| formula | space group | method | remark | result |
|---|---|---|---|---|
| Ag₂PbCuBr₆ | P1, triclinic | r2SCAN+U+rVV10 | - | absolute value of the spin moment μ_S at the Cu site (SOC included) 0.33 μ_B; net spin moment μ_S from a spin-orbit calculation 0.91 μB per formula unit |
| Y₈FeAg₂ | C2/m, monoclinic | r²SCAN | - | formation enthalpy -0.1 eV per atom |
| Nb₃Ru₅ | Cmmm, orthorhombic | r²SCAN | - | optical reflectivity R at 450 nm 63 %; optical reflectivity R at 550 nm 62 %; optical reflectivity R at 633 nm 59 %; optical reflectivity R at 650 nm 59 % |
| Gd₂Re₃Si₅ | P4/mnc, tetragonal | r²SCAN | - | magnetic moment 0.0 μB/atom |
| Ba₃Ag₄Zn₄ | Immm, orthorhombic | r²SCAN | metallic, and in good metals electrons carry most of the heat | Pugh's ratio B/G 4.44; P-wave velocity V_P 2.85 km/s; S-wave velocity V_S 1.19 km/s; Debye-averaged speed of sound 1.34 km/s; T_D 134 K; minimum lattice thermal conductivity 0.33 W/mK |
| Hf₂Ti₄Ge₃N₃ | C2/c, monoclinic | r²SCAN | - | resistivity–mean free path product along the worst axis 24.7 ×10⁻¹⁶ Ω m² |
| K₂PdTeSe | Imm2, orthorhombic | r2SCAN+rVV10 | - | energy above the ground-state hull 14 meV atom⁻¹; cohesive energy (E_coh) 3.28 eV per atom; crystal density 4.45 g/cc; energy of formation including the spin-orbit interaction -0.971 eV per atom |
| CuZn₂Ta₂O₈ | C2/c, monoclinic | r2SCAN+U | - | local magnetic moment on Cu 0.75 μ_B |